DFT results

1. B₆P (#166), temperature: 300: Boltzmann equation in the hybrid HSE06 average κL at room temperature (HSE06, BTE) 221.27 W/mK, phonon thermal conductivity κph in the direction where it is lowest, from the Boltzmann equation with HSE06 at room temperature 205.93 W/mK, ratio of largest to smallest principal lattice thermal conductivity at room temperature from the phonon Boltzmann equation at the HSE06 level 1.11, average phonon linewidth as a percentage of frequency at room temperature from a BTE calculation at the HSE06 level 0.13 %, coherence fraction κC/κL at room temperature (HSE06, BTE) 0.12 %; vs measured: thermal conductivity 0.38 W/(cm K) (rhombohedral)